Formula, Case, Theory, Remark, Result
an O vacancy near the interface of amorphous HfO2 on amorphous InGa3Zn2O8, "0.2 Å into the amorphous HfO2 from interface 1, at a site bonded to 2 Hf + 1 In", r²SCAN, one site in one model; one charge is only metastable; includes a wider rearrangement of the stack; a lower structure may be missing; the same calculation in HSE06 missed its lab check, "E_t − E_v (+2/0), a-InGa₃Zn₂O₈ 2.97 eV"
V_O with added H near the a-Al₂O₃/a-InGa₃Zn₂O₈ interface, 5.2 Å from interface 1 on the amorphous Al₂O₃ side, r²SCAN, one site in one model; one charge is only metastable; the passivant doesn't stay bonded at the defect; the same calculation in HSE06 missed its lab check, "E_t − E_v (+3/+2), a-InGa₃Zn₂O₈ 3.03 eV; E_t − E_v (+2/+1), a-InGa₃Zn₂O₈ 0.20 eV"